We ran vdW-DF2 on EtCOOH adsorbed on Ru(0001), with a full layer of H in fcc hollows (coverage 0.99 per nm², intact) (remark: not checked against measurements) and found that its adsorption energy, negative when adsorption is favourable is -0.37 eV.
When EtSH adsorbed on diamond(100)-(2×1), with one H on each dimer atom (coverage 0.99 per nm², intact) is calculated with rev-vdW-DF2//r2SCAN+rVV10 (remark: not checked against measurements), the adsorption energy, negative when adsorption is favourable is -0.29 eV.
When SiH2(NEt2)2 adsorbed on Si0.5Ge0.5(100)-(2×1), with one H on each dimer atom (coverage 0.41 per nm², intact) is calculated with ωB97M-V//r2SCAN+rVV10 (remark: not checked against measurements; one random arrangement of the alloy), the adsorption energy, negative when adsorption is favourable is -0.76 eV.
We ran RPBE//rev-vdW-DF2 on SiI4 adsorbed on Si-terminated C54-TiSi2(111) (remark: the same calculation in rev-vdW-DF2 missed its lab check) and found that its surface binding energy of the adsorbate, E_b (negative if bound) is 0.36 eV and its reaction energy to form it from the gases HI, SiH4 and H2 is -1.96 eV.
When Ni(tmeda)Cl2 adsorbed on Al/Ni-terminated NiAl(110) precovered with 6.1 Cl per nm² (1.64 nm² cell, tmeda: tetramethylethylenediamine) is calculated with optB88-vdW//rev-vdW-DF2 (remark: the same calculation in rev-vdW-DF2 missed its lab check on clean surfaces; the search may have missed a lower arrangement of the layer), the surface binding energy of the adsorbate, E_b (negative if bound) is -2.09 eV and the change in E_ads with respect to the pristine surface (positive = less strongly bound) is -0.32 eV.
We ran RPBE on atomic oxygen on the bare Cu(100) surface (coverage 0.99 per nm²) (remark: the same calculation in r2SCAN+rVV10 missed its lab check) and found that its adsorption energy, negative when adsorption is favourable is -4.54 eV and its adsorption energy E_ads, with ½ E(O2) as the adsorbate reference is -1.64 eV.
When HCl adsorbed on Si(100)-(2×1), with one OH and one H on each dimer, and every OH on the same side of the row (coverage 0.85 per nm², intact) is calculated with RPBE-D3//r2SCAN+rVV10 (remark: not checked against measurements), the adsorption energy, negative when adsorption is favourable is -0.44 eV.
When W(NtBu)2(NMe2)2 adsorbed on bare cubic TaN(100), distorted (coverage 0.65 per nm², intact) is calculated with rev-vdW-DF2 (remark: the same calculation in r2SCAN+rVV10 missed its lab check; the thin slab distorts; the surface is metastable, as it has a lower form; at best metastable, as a reacted form is lower in r2SCAN+rVV10; a bond of the surface opens), the adsorption energy, negative when adsorption is favourable is -3.91 eV.
When SiMe3(NMe2) adsorbed on α-cristobalite SiO2(101) with 2.4 OSiMe3 and 2.4 OH per nm² (coverage 0.61 per nm², intact) is calculated with rev-vdW-DF2//r2SCAN+rVV10 (remark: not checked against measurements; one of several forms of this termination), the adsorption energy, negative when adsorption is favourable is -0.46 eV.
When SiH3 on an otherwise clean W(110) surface (coverage 0.88 per nm², intact) is calculated with rev-vdW-DF2 (remark: the same calculation in r2SCAN+rVV10 missed its lab check; partly dissociated, with a bond stretched by over 18%), the adsorption energy, negative when adsorption is favourable is -3.99 eV.
When benzene adsorbed on bare monoclinic ZrO2(-111) (coverage 0.75 per nm², intact) is calculated with HSE06-D3//r2SCAN+rVV10, the adsorption energy, negative when adsorption is favourable is -1.05 eV.
We ran r2SCAN+rVV10 on clean alpha-phase Al2O3(1-102) substrate after AlCl3 adsorption (coverage 0.82 per nm², intact) (remark: not checked against measurements; counts from the monomer, though the vapour can be largely dimers) and found that its adsorption energy, negative when adsorption is favourable is -3.64 eV.
When H2S adsorbed on the clean TiC(100) surface (coverage 0.82 per nm², intact) is calculated with r2SCAN+rVV10 (remark: this method missed its lab check; at best metastable, as a reacted form is lower in r2SCAN+rVV10), the adsorption energy, negative when adsorption is favourable is -0.55 eV.
We ran rev-vdW-DF2//r2SCAN+rVV10 on atomic F adsorbed on GaN(0001), with H on three in four of the top Ga atoms (coverage 0.95 per nm²) (remark: not checked against measurements; a self-trapped state could be lower; the gap nearly closes, so it's sensitive to the cell and method; the slab has an unscreened polarization field; at best metastable, as a reacted form is lower in r2SCAN+rVV10) and found that its adsorption energy, negative when adsorption is favourable is -3.36 eV and its adsorption energy E_ads, with ½ E(F2) as the adsorbate reference is -2.18 eV.
We ran HSE06-D3//r2SCAN+rVV10 on TiCl4 on Ge(100)-(2×1) with each dimer atom capped by a single Cl (coverage 0.78 per nm², intact) (remark: not checked against measurements) and found that its adsorption energy, negative when adsorption is favourable is -0.40 eV.
We ran rev-vdW-DF2 on atomic fluorine on the bare Nb(110) surface (coverage 0.81 per nm²) (remark: the same calculation in r2SCAN+rVV10 missed its lab check) and found that its adsorption energy, negative when adsorption is favourable is -5.85 eV and its adsorption energy E_ads, with ½ E(F2) as the adsorbate reference is -4.67 eV.
We ran rev-vdW-DF2 on atomic I adsorbed on Si-terminated tetragonal WSi2(112) (remark: this method missed its lab check) and found that its surface binding energy of the adsorbate, E_b (negative if bound) is -2.75 eV and its ΔE_form (ref. HI(g) and H2(g)) is -1.62 eV.
When MoO2Cl2 on fluorinated wurtzite ZnO(10-10) with 11.9 F/nm² (coverage 0.75 per nm², intact) is calculated with rev-vdW-DF2//r2SCAN+rVV10 (remark: not checked against measurements; partly dissociated, with a bond stretched by over 18%; the surface is metastable, as it has a lower form; at best metastable, as a reacted form is lower in r2SCAN+rVV10; a bond of the surface opens), the adsorption energy, negative when adsorption is favourable is -0.70 eV.
When SiF4 adsorbed at the hydroxylated (111) facet of bixbyite-structured Y2O3 bearing 3.1 bridging OH groups per nm² (coverage 0.52 per nm², intact) is calculated with rev-vdW-DF2//r2SCAN+rVV10 (remark: not checked against measurements), the adsorption energy, negative when adsorption is favourable is -2.17 eV.
When octafluorocyclobutane adsorbed on a free monolayer of h-BN (coverage 0.74 per nm², intact) is calculated with r2SCAN+rVV10 (remark: not checked against measurements), the adsorption energy, negative when adsorption is favourable is -0.33 eV.
We ran r2SCAN+rVV10 on SiPh(OMe)3 adsorbed on bare β-Mo2N(001) (coverage 0.69 per nm², intact) (remark: this method missed its lab check; the surface is metastable, as it has a lower form) and found that its adsorption energy, negative when adsorption is favourable is -4.51 eV.
When CHF3/a-HfO2 with 6.7 surface OH groups per nm² (coverage 0.84 per nm², intact) is calculated with r2SCAN+rVV10 (remark: not checked against measurements; one small patch, and a learned potential made the glass), the adsorption energy, negative when adsorption is favourable is -0.68 eV.
We ran ωB97M-V//r2SCAN+rVV10 on HfCl4 on a fluorinated bixbyite In2O3(111) slab with 3.4 F in bridging sites per nm² (coverage 0.56 per nm², intact) (remark: not checked against measurements; a bond of the surface opens) and found that its adsorption energy, negative when adsorption is favourable is -2.92 eV.
When the TMA precursor adsorbed on bare AlN(10-10) (coverage 1.08 per nm², intact) is calculated with RPA@PBEsol//r2SCAN+rVV10 (remark: not checked against measurements; counts from the monomer, though the vapour can be largely dimers; at best metastable, as a reacted form is lower in r2SCAN+rVV10), the adsorption energy, negative when adsorption is favourable is -2.65 eV.
When Mo(PhEt)2 adsorbed on Mo(110) precovered with 4.6 NH per nm² (1.75 nm² cell, PhEt: ethylbenzene) is calculated with RPBE//rev-vdW-DF2 (remark: the same calculation in rev-vdW-DF2 missed its lab check on clean surfaces), the surface binding energy of the adsorbate, E_b (negative if bound) is 1.51 eV and the change in E_ads with respect to the pristine surface (positive = less strongly bound) is 1.30 eV.
We ran RPBE//rev-vdW-DF2 on N2 on the mixed aluminum/scandium-terminated Al3Sc (111) surface (remark: the same calculation in rev-vdW-DF2 missed its lab check) and found that its surface binding energy of the adsorbate, E_b (negative if bound) is 0.44 eV and its ΔE_form (ref. NH3(g) and H2(g)) is 2.05 eV.
When EtOH adsorbed on 4H-SiC(0001), with one H on each top Si atom (coverage 1.02 per nm², intact) is calculated with RPBE-D3//r2SCAN+rVV10 (remark: not checked against measurements), the adsorption energy, negative when adsorption is favourable is -0.24 eV.
We ran rev-vdW-DF2 on Ir(MeCp)(cod) adsorbed on Ir(111) (cod: 1,5-cyclooctadiene) (remark: this method missed its lab check) and found that its surface binding energy of the adsorbate, E_b (negative if bound) is -1.29 eV and its formation energy E_f with respect to solid iridium and gaseous CH4 and H2 is 13.50 eV.
We ran rev-vdW-DF2 on RuO4 adsorbed on the C2H5-precovered Al-terminated RuAl(100) surface (4.7 C2H5/nm²) (1.07 nm² cell) (remark: this method missed its lab check on clean surfaces; the layer rearranges into a higher form than its reference, and a lower one may exist) and found that its surface binding energy of the adsorbate, E_b (negative if bound) is -6.21 eV.
We ran r2SCAN+rVV10 on N adsorption on bare β-Si3N4(0001) (coverage 0.67 per nm²) (remark: not checked against measurements; the surface is metastable, as it has a lower form) and found that its adsorption energy, negative when adsorption is favourable is -3.55 eV and its adsorption energy E_ads, with ½ E(N2) as the adsorbate reference is 1.24 eV.
When the ethanol/Ta(110) adsorption system with a clean substrate surface (coverage 0.81 per nm², intact) is calculated with vdW-DF2 (remark: the same calculation in r2SCAN+rVV10 missed its lab check; at best metastable, as a reacted form is lower in r2SCAN+rVV10), the adsorption energy, negative when adsorption is favourable is -0.75 eV.
When TaCl5 adsorbed on TiN(111) terminated by a complete O layer on the sites of the next N layer (coverage 1.08 per nm², intact) is calculated with rev-vdW-DF2 (remark: not checked against measurements; an idealized termination), the adsorption energy, negative when adsorption is favourable is -0.41 eV.